First-principles data

Q: What does r²SCAN+D4 give for KSrTlCl<sub>6</sub> [P312] (remark: doubtful)?
A: The m<sub>h</sub>* (harmonic average over directions) is 5.543 m_0.

Q: What does HSE06+D3(BJ) give for ordered TiPtS<sub>1.5</sub>Se<sub>2.5</sub> [Pm] (+2.25% uniaxial strain along [001])?
A: The average volume per atom is 19.8 A^3/atom.

Task: estimate the r2SCAN result for GaAlBP<sub>3</sub> [P3m1] (+1.5% biaxial strain in the (0001) plane).
Answer: ε<sub>⊥</sub> (normal to the (0001) plane) -0.590 %

Q: What does PBEsol give for AuNiO2 [P63/mmc] (on the lattice of AuRhO2)?
A: The magnetization M is 0.23 μB/atom.

Task: estimate the PET-MAD-S 1.6 (machine-learned potential) result for InAl5P3Bi3 [P3m1].
Answer: ΔH<sub>f</sub> -0.19 eV/atom

Q: What does HSE06 give for ordered SrMo<sub>0.5</sub>W<sub>0.5</sub>O<sub>3</sub> [P-1]?
A: The near-Fermi-level density of states (DOS, window half-width ≈ 0.2 eV) is 0.326 states/eV per atom.

Q: What does MS1 give for BaCaBi2O4I2 [Amm2]?
A: The m<sub>h</sub>* (harmonic average over directions) is 1.913 m_0.

Task: estimate the MACE-MPA-0 (machine-learned potential) result for potassium metaaluminate [P6<sub>3</sub>/mmc].
Answer: ΔH<sub>f</sub> -2.46 eV/atom
Measurements on KAlO2 (Pbca) find a formation enthalpy of -1141 kJ/mol (298 K).

Task: estimate the AM05 result for SrSiAs<sub>2</sub> [I-42d].
Answer: m<sub>h</sub>* (harmonic average over directions) 0.263 m_0

Task: estimate the PBEsol result for Hf<sub>2</sub>AgCu [P4mm].
Answer: stiffness matrix element C13 114.5 GPa, stiffness matrix element C33 180.8 GPa, stiffness matrix element C44 79.72 GPa, polycrystalline Poisson's ratio ν (Hill average) 0.309, longitudinal sound speed in the polycrystalline material 4.148 km s⁻¹ and shear sound speed (polycrystalline) 2.180 km s⁻¹

Task: estimate the PBEsol result for ZrPbO<sub>4</sub> [I4<sub>1</sub>/a].
Answer: B<sub>0</sub> 171 GPa

Task: estimate the PBEsol result for Zr<sub>2</sub>Pt<sub>2</sub>PbSi [R3m].
Answer: ΔH<sub>f</sub> -0.89 eV/atom